{"compound": "CO adsorbate on a clean GaN(10-10) substrate", "system": "molecular adsorption, coverage 1.01 nm⁻²", "method": "r2SCAN+rVV10", "minimum C-Ga distance between adsorbate C and surface Ga [angstrom]": 2.00, "minimum C-N distance between adsorbate C and surface N [angstrom]": 1.38, "largest Δr(C–O) upon adsorption [angstrom]": 0.066}
{"compound": "CF2 adsorbed on hydroxylated β-Ga2O3(010), with 5.8 terminal OH and 5.8 bridging OH per nm²", "system": "coverage 0.73 per nm², intact", "method": "r2SCAN+rVV10", "remark": "at best metastable, as a reacted form is lower in r2SCAN+rVV10; a bond of the surface opens", "minimum C-Ga distance between adsorbate C and surface Ga [angstrom]": 2.01, "minimum C-O distance between adsorbate C and surface O [angstrom]": 1.31, "shortest O-H···F hydrogen bond length, from surface H to acceptor F [angstrom]": 1.71, "largest Δr(C–F) upon adsorption [angstrom]": 0.190}